HfPd2Zn3 in P6/mmm by r²SCAN → N_5d(EF) of Hf in states/(eV·Hf atom) 1.65, N_4d(EF) of Pd in states/(eV·Pd atom) 0.19, N_3d(EF) of Zn in states/(eV·Zn atom) 0.014